First-principles data

With optB88-vdW//rev-vdW-DF2, we obtain for orthorhombic IrF6 (remark: not checked against measurements; open d shells are described poorly without a U) a harmonic-phonon reaction enthalpy for formation from solid Ir and F2 gas (298 K, 1 bar) of -1.566 eV atom⁻¹.

With r2SCAN+rVV10//rev-vdW-DF2, we obtain for tetragonal Mo2N (remark: not checked against measurements; has imaginary modes) a harmonic-phonon reaction enthalpy for formation from solid Mo and N2 gas (298 K, 1 bar) of -0.372 eV atom⁻¹.

With optB88-vdW//rev-vdW-DF2, we obtain for CsCl-type RhZn (remark: not checked against measurements) a Δ_fH at T = 298 K within the harmonic approximation of -0.378 eV atom⁻¹.

With rev-vdW-DF2, we obtain for NbCl4 in C2/m (remark: not checked against measurements) a harmonic-phonon reaction enthalpy for formation from solid Nb and Cl2 gas (298 K, 1 bar) of -1.456 eV atom⁻¹.

Calculations on MoOBr3 in P2_1/c with optB88-vdW//rev-vdW-DF2 (remark: not checked against measurements; open d shells are described poorly without a U) yield a formation enthalpy at 298 K in the harmonic approximation, referenced to solid Mo, O2 gas at 1 bar and Br2 gas at 1 bar of -1.229 eV atom⁻¹.

With RPBE//rev-vdW-DF2, we obtain for Ni5P2 in P6_3cm (remark: not checked against measurements; has imaginary modes) a harmonic formation enthalpy at 298 K relative to solid Ni and black P of -0.436 eV atom⁻¹.

With RPBE//rev-vdW-DF2, we obtain for γ1-Cu9Al4 a Δ_fH at T = 298 K within the harmonic approximation of -0.208 eV atom⁻¹.

With rev-vdW-DF2, we obtain for Pt5P2 in C2/c (remark: not checked against measurements) a harmonic formation enthalpy at 298 K relative to solid Pt and black P of -0.376 eV atom⁻¹.

With RPBE//rev-vdW-DF2, we obtain for B13C2 in R-3m (remark: not checked against measurements) a Δ_fH at T = 298 K within the harmonic approximation of -0.081 eV atom⁻¹.

With rev-vdW-DF2, we obtain for PtF5 in P2_1/c (remark: not checked against measurements; open d shells are described poorly without a U) a harmonic-phonon reaction enthalpy for formation from solid Pt and F2 gas (298 K, 1 bar) of -1.205 eV atom⁻¹.

With rev-vdW-DF2, we obtain for Ta5B6 in Cmmm (remark: not checked against measurements) a Δ_fH at T = 298 K within the harmonic approximation of -0.799 eV atom⁻¹.

Calculations on Ti4O7 in P-1 with optB88-vdW//rev-vdW-DF2 (remark: not checked against measurements; open d shells are described poorly without a U) yield a harmonic-phonon reaction enthalpy for formation from solid Ti and O2 gas (298 K, 1 bar) of -3.249 eV atom⁻¹.

With RPBE//rev-vdW-DF2, we obtain for Sc5Si3 in P6_3/mcm a Δ_fH at T = 298 K within the harmonic approximation of -0.753 eV atom⁻¹.

With RPBE//rev-vdW-DF2, we obtain for brookite TiO2 in Pbca (remark: not checked against measurements) a harmonic-phonon reaction enthalpy for formation from solid Ti and O2 gas (298 K, 1 bar) of -2.833 eV atom⁻¹.

With rev-vdW-DF2, we obtain for Sc2Al in P63/mmc a Δ_fH at T = 298 K within the harmonic approximation of -0.366 eV atom⁻¹.

Calculations on CoN in F-43m with r2SCAN+rVV10//rev-vdW-DF2 (remark: not checked against measurements; has imaginary modes) yield a harmonic-phonon reaction enthalpy for formation from solid Co and N2 gas (298 K, 1 bar) of 0.068 eV atom⁻¹.

With optB88-vdW//rev-vdW-DF2, we obtain for β-Si3N4 (remark: not checked against measurements; has imaginary modes) a harmonic-phonon reaction enthalpy for formation from solid Si and N2 gas (298 K, 1 bar) of -1.191 eV atom⁻¹.

With r2SCAN+rVV10//rev-vdW-DF2, we obtain for γ-TiH in P42/mmc (remark: not checked against measurements) a harmonic-phonon reaction enthalpy for formation from solid Ti and H2 gas (298 K, 1 bar) of -0.411 eV atom⁻¹.

With r2SCAN+rVV10//rev-vdW-DF2, we obtain for FeB-type TiSi in Pnma a Δ_fH at T = 298 K within the harmonic approximation of -0.824 eV atom⁻¹.

Calculations on WI2 in Cmce with RPBE//rev-vdW-DF2 (remark: not checked against measurements) yield a harmonic-phonon reaction enthalpy for formation from solid W and I2 gas (298 K, 1 bar) of -0.181 eV atom⁻¹.

Calculations on ZrZn22 in Fd-3m with optB88-vdW//rev-vdW-DF2 (remark: not checked against measurements) yield a Δ_fH at T = 298 K within the harmonic approximation of -0.060 eV atom⁻¹.

Calculations on VCl4 in P2_1/c with rev-vdW-DF2 (remark: not checked against measurements; open d shells are described poorly without a U) yield a harmonic-phonon reaction enthalpy for formation from solid V and Cl2 gas (298 K, 1 bar) of -1.278 eV atom⁻¹.

With r2SCAN+rVV10//rev-vdW-DF2, we obtain for L12 TiZn3 in Pm-3m (remark: not checked against measurements) a Δ_fH at T = 298 K within the harmonic approximation of -0.228 eV atom⁻¹.

Calculations on zinc blende AlP in F-43m with RPBE//rev-vdW-DF2 (remark: not checked against measurements; has imaginary modes) yield a harmonic formation enthalpy at 298 K relative to solid Al and black P of -0.649 eV atom⁻¹.